Within r²SCAN+rVV10, C8H12N2O3 [P21] is found to have an average QTAIM charge of C of 0.53 e, an average QTAIM charge of H of 0.15 e, an average QTAIM charge of O of -1.22 e and an average QTAIM charge of N of -1.18 e.
CsCuIrBr₆ [No. 5] was studied in r²SCAN+rVV10, where its site-resolved magnetic moment (Cu) equals 0.48 μB and its site-resolved magnetic moment (Ir) equals 0.09 μB.
Na₃Sn₄Cl₁₂ [No. 204] was studied in r²SCAN+rVV10, where its ε2^inter(3 eV) equals 1.3 and its ε2^inter(5 eV) equals 1.5.
Within r²SCAN, Ti₅TaRu₆ [No. 71] is found to have a titanium 3d occupation number per atom of 2.7, an occupied Ti 3d band center relative to the Fermi level of -2.97 eV, a tantalum 5d occupation number per atom of 3.8, an occupied Ta 5d band center relative to the Fermi level of -3.73 eV, a ruthenium 4d occupation number per atom of 7.4 and an occupied Ru 4d band center relative to the Fermi level of -3.36 eV.